DFT results

Q: What does DD-PBE0 on HSE06 geometries give for C substituting for O next to Ga substituting for Si in quartz (SiO2) (P3221, trigonal) (Q = -1, S = 1, ~C1) (remark: such values missed their lab check; not corrected for spin contamination)?
A: The spin-spin dipolar zero-field splitting parameter D is 23590 MHz and the magnitude of the zero-field splitting parameter E (spin-spin contribution only) is 327 MHz.

Task: estimate the DD-PBE0 on HSE06 geometries result for N substituting for O in wurtzite ZnO (Q = +1, S = 1, ~C1) (remark: such values missed their lab check; this charge is never the stable one; not corrected for spin contamination).
Answer: spin-spin dipolar zero-field splitting parameter D 31606 MHz and magnitude of the zero-field splitting parameter E (spin-spin contribution only) 393 MHz

Q: What does HSE06 give for a vacancy next to a H interstitial in Si-I (q = -1, S = 1, approx. C3v) (remark: such values missed their lab check; the ground state is unsure; not corrected for spin contamination)?
A: The spin-spin dipolar zero-field splitting parameter D is 710 MHz and the magnitude of the zero-field splitting parameter E (spin-spin contribution only) is 0.00 MHz.